First-principles data

Formula & Space group & Method & Remark & Lowest optical phonon at the zone centre (negative if imaginary) [cm⁻¹] \\
\hline
Ta$_{2}$Cr & I4/mmm, #139 & DFT-PBEsol & - & 134.9 \\
LaCuNiGe2 & I-4m2 & PET-OMat-S (machine-learned potential) & - & 58.01 \\
ScHfCu & I4mm, #107 & DFT-PBEsol & - & 126.0 \\
Co$_{3}$Pd & P6$_{3}$/mmc, #194 & DFT-PBEsol & - & 103.7 \\
Zr$_{4}$Ag$_{3}$ & I4/mmm, #139 & DFT-PBEsol & - & 77.49 \\
Ga$_{2}$Al$_{3}$As$_{3}$Sb$_{2}$ & Imm2, #44 & PET-OMAD-S (machine-learned potential) & - & 51.90 \\
RbMgMnCl6 & C2 & DFT-PBEsol & - & 54.06 \\
TaNbW$_{2}$ & Fm$\bar{3}$m, #225 & PET-OMAD-S (machine-learned potential) & - & 134.7 \\
Au3Ag2In & P-6m2 & SevenNet-l3i5 (machine-learned potential) & - & 22.87 \\
BeHg$_{3}$S$_{4}$ & I$\bar{4}$2m, #121 & DFT-PBEsol & - & 30.07 \\
AuAg$_{4}$Sn & Amm2, #38 & MACE-MPA-0 (machine-learned potential) & - & 43.30 \\
Hg$_{2}$ZnS$_{3}$ & Cmc2$_{1}$, #36 & DFT-PBEsol & - & 28.62 \\
NbIrCo & P63/mmc & DFT (LDA) & - & 110.8 \\
AgCdInSe$_{3}$ & Cm, #8 & DFT-PBEsol & - & 28.20 \\
Pd$_{6}$AuSb$_{2}$ & C2/m, #12 & PET-OMat-S (machine-learned potential) & - & 32.36 \\
Mg$_{2}$Pd$_{3}$Sn$_{2}$ & R3m, #160 & PET-OMat-S (machine-learned potential) & - & 64.01 \\
Sc$_{2}$RhGa$_{3}$ & P6$_{3}$/mmc, #194 & PET-OMat-S (machine-learned potential) & - & 66.93 \\
NbV5 & P-3m1 & DFT-PBEsol & - & 141.1 \\
Hf2Zr2C3 & P-1 & DFT-PBEsol & doubtful: it relaxed to a cell whose proportions differ from the given one's by over 8% & 140.7 \\
TiCu$_{4}$ & I4/m, #87 & DFT-PBEsol & - & 165.4 \\
PtPdIn & C2/m, #12 & DFT-PBEsol & - & 74.05 \\
Ag$_{2}$InGaTe$_{4}$ & I$\bar{4}$2m, #121 & DFT-PBEsol & - & 33.25 \\
Al$_{2}$GeTe & I$\bar{4}$2d, #122 & PET-OMat-S (machine-learned potential) & - & 64.47 \\
Sc$_{4}$SnBiN$_{2}$ & P$\bar{6}$m2, #187 & DFT-PBEsol & - & 49.19 \\